Simulation summary

Compound, Symmetry, System, Functional, Result
Ni3O4, #227, +2% biaxial strain in the (001) plane, PET-OMat-S (machine-learned potential), energy relative to the unstrained structure 1.159 meV/atom; average in-plane stress (tensile positive) 1.185 GPa
WMo2, #12, +3.6% shear strain between [010] and [001], EAM (force field), energy relative to the unstrained structure 8.964 meV/atom; shear stress σs 5.024 GPa
CrCo2Al, #225, +0.8% biaxial strain in the (001) plane, PET-OMat-S (machine-learned potential), energy relative to the unstrained structure 1.108 meV/atom; average in-plane stress (tensile positive) 1.940 GPa
ordered Mg0.5Zn0.5O, #31, +0.5% biaxial strain in the (001) plane, SevenNet-l3i5 (machine-learned potential), energy relative to the unstrained structure 0.267 meV/atom; average in-plane stress (tensile positive) 0.666 GPa
β-trisilicon tetranitride, -, +1.5% uniaxial strain along [11-20], DFT (PBE), energy relative to the unstrained structure 2.293 meV/atom; stress along the uniaxial loading direction (positive for tension) 4.767 GPa
Nb5Ti3N8, #10, -1% uniaxial strain along [010], MACE-MPA-0 (machine-learned potential), energy relative to the unstrained structure 0.838 meV/atom; stress along the uniaxial loading direction (positive for tension) -2.592 GPa
ordered Zr0.5Ti0.5Si2, #22, +0.8% biaxial strain in the (001) plane, PET-OMAD-S (machine-learned potential), energy relative to the unstrained structure 1.523 meV/atom; average in-plane stress (tensile positive) 2.007 GPa
rhombohedral elemental bismuth, -, +0.75% biaxial strain in the (0001) plane, DFT (PBEsol), energy relative to the unstrained structure 0.793 meV/atom; average in-plane stress (tensile positive) 0.557 GPa